Calculations on the point defect Ta<sub>Al</sub> in YAG (Y<sub>3</sub>Al<sub>5</sub>O<sub>12</sub>) (on the 16a site with 6 O neighbours at a mean 1.92 Å) with r2SCAN with HSE06 band edges yield a zero-phonon line for hole capture in charge state +1 of 4.71 eV, a relaxation energy E<sub>rel</sub> (hole capture, initial charge +1) of 1.24 eV, an average phonon energy ⟨ħω⟩ for hole trapping at a defect of charge +1 of 84 meV, a Huang–Rhys factor S (lower bound, hole capture, q = +1) of 14.7, a classical hole capture barrier (q = +1) of 2.43 eV and an emission bandwidth at room temperature for hole capture by a center of charge +1 of 0.79 eV.